r2SCAN predicts that Ti5Ga (P-62m) has a reflectance at 450 nm of 57 %, a reflectance at 550 nm of 55 %, a reflectance at 633 nm of 59 % and a reflectance at 650 nm of 60 %.
r2SCAN gives Sc6RhAl3 (P21/m) a nearest-neighbour Sc–Rh distance of 2.69 angstrom and a nearest-neighbour Sc–Al distance of 2.84 angstrom.
r2SCAN+rVV10 gives Sr4GeAs4 (P-43n) a theoretical VBM–CBM gap of 1.05 eV.
r2SCAN+U predicts that K3CeCl6 (R-3) has an energy separation to the next valence band of the same spin of 2.35 eV and a separation of the valence-band edges of the two spin channels of 2.35 eV.
r2SCAN gives Pd5Ag6 (C2/m) an average atomic basin volume of palladium from Bader analysis of 16.6 Å3 and an average atomic basin volume of silver from Bader analysis of 16.8 Å3.
r2SCAN predicts that Sc3NbPt12 (P4/mmm) has a real part of the relative permittivity at 633 nm of 19 and an Im(ε) at 633 nm of 35.
r2SCAN gives Sr3Mg2Al7 (R-3m) a resistivity × MFP, worst axis of 25.0 ×10⁻¹⁶ Ω m².
r2SCAN predicts that half-Heusler YPdBi (F-43m) has an average atomic basin volume of yttrium from Bader analysis of 16.5 Å3, an average atomic basin volume of palladium from Bader analysis of 24.3 Å3 and an average atomic basin volume of bismuth from Bader analysis of 33.9 Å3.